First-principles data

Ag2BiGaTe4 (I-4, No. 82) was studied in EV93, where its mean high-frequency relative permittivity equals 10.37 and its mean long-wavelength refractive index equals 3.220.